DFT results

splitting of an adsorbed N2 molecule into 2 N adatoms on Cu(111) by rev-vdW-DF2 (remark: this method missed its lab check) -> activation barrier from the adsorbed reactant 3.81 eV, energy of the transition state relative to the gas-phase reactant 3.74 eV